DFT-r2SCAN run on Fe2CoNi2 (space group I4/mmm, #139), aluminum substitutional on nickel, 1 in 10 finished: DOS near E_F (about ±0.4 eV) = 0.779 states/eV per atom, spin polarization near the Fermi level = -61.28 %, net magnetic moment of the simulation cell (spin only) = 40.8 μ_B, maximum local spin moment = 2.845 μ_B
HSE06+D3(BJ) run on Ag2O, (111) film, about 11 Å thick, with S for the outermost O finished: IP = 5.94 eV
DFT-PBEsol run on GaAlPSb (space group R3m, #160), tellurium substitutional on antimony (next to 1 Al and 3 Ga), 1 in 8 finished: a = 4.107 angstrom, unit-cell parameter c = 40.16 angstrom, average bond length at the dopant site (4 nearest neighbors) = 2.696 angstrom, volumetric strain based on volume per atom = 0.018 %
PET-OMAD-S (machine-learned potential) run on TaMoO4 (space group P-6m2, #187), antimony substitutional on molybdenum, 1 in 4 (remark: doubtful: it includes the strain energy of another functional's geometry) finished: energy of substitution = 5.74 eV
DFT-r2SCAN run on In2B2AsP3 (space group Pm, #6), cadmium substitutional on indium (next to 4 P), 12.5% Cd finished: a = 6.394 angstrom, unit-cell edge length b = 3.676 angstrom, unit-cell parameter c = 6.705 angstrom, average bond length at the dopant site (4 nearest neighbors) = 2.478 angstrom, volumetric strain based on volume per atom = -1.113 %
DFT-PBEsol run on WMoSi4 (space group P2), Nb substituting for W (site 2 of 2), 1 in 6 finished: energy of substitution = -0.89 eV
DFT-PBE run on CoCu (space group P-3m1) finished: C11 = 304.3 GPa, C12 = 144.1 GPa, C13 = 94.97 GPa, C33 = 314.8 GPa, C44 = 53.69 GPa
DFT-HSE06 run on NbTe4 (space group P4/mcc), (110) surface, 13.8 Å film finished: electron work function = 3.81 eV
DFT-PBE run on VMoN2 (space group P6_3/mmc, #194) finished: DOS near E_F (about ±0.4 eV) = 0.305 states/eV per atom
DFT-PBEsol run on MgCr2O4 (space group I4_1/amd, #141), neutral chromium vacancy, 28-atom cell finished: net magnetic moment of the simulation cell (spin only) = 2.063 μ_B, maximum local spin moment = 2.648 μ_B
DFT-PBEsol run on Sr2AsH (space group P4/mmm) finished: a = 5.024 angstrom, unit-cell parameter c = 4.036 angstrom
DFT-PBEsol run on Li4CoCuIn2 (space group R3m, #160), nickel substitutional on lithium (next to 1 Co, 3 Cu and 4 Li), 1 in 16 finished: energy of substitution = 0.35 eV